Calculated properties

Task: estimate the VASP (PBEsol, Makov-Payne) result for O$_{3c}$ vacancy with one Sr neighbor in HfO$_2$ under Δμ(O) = −2 eV.
Answer: correlation energy U 0.812 eV and binding energy 1.79 eV